Calculated properties

Y3Mn4Ge4 in Immm was studied in r²SCAN, where its net spin moment equals 1.40 μB/atom.